1. wurtzite AlN (space group P6₃mc), scandium replacing aluminum neighboring a vacant aluminum site (Sc_{Al}–Va_{Al}), charge 0, spin 3/2, about Cs symmetry, nucleus: Al with 4 N at 1.88 to 1.89 Å, 1.89 Å from the atom with the most spin, mean of 2 alike: HSE06 aluminum-27 nuclear quadrupole coupling eQV_zz/h 3.22 MHz, ηQ 0.55, spin-up minus spin-down electron count in the atom's Voronoi cell 0.004 electrons, l = 0 projected spin population in the atom's PAW sphere -0.003 electrons, atomic p spin population ρp (PAW sphere) -0.003 electrons, d-orbital spin population in the atom's PAW sphere 0.005 electrons
2. theta-Al₂O₃, vacant aluminum site neighboring an interstitial hydrogen atom (Va_{Al}–Hᵢ), charge +1, spin 3/2, on the Al site with 4 O at a mean 1.77 Å, about Cs symmetry, nucleus: Al with 6 O at 1.84 to 1.96 Å, part of the defect, 3.49 Å from the atom with the most spin: HSE06 aluminum-27 nuclear quadrupole coupling eQV_zz/h -6.86 MHz, ηQ 0.44, spin-up minus spin-down electron count in the atom's Voronoi cell -0.020 electrons, l = 0 projected spin population in the atom's PAW sphere -0.007 electrons, atomic p spin population ρp (PAW sphere) -0.011 electrons, d-orbital spin population in the atom's PAW sphere -0.003 electrons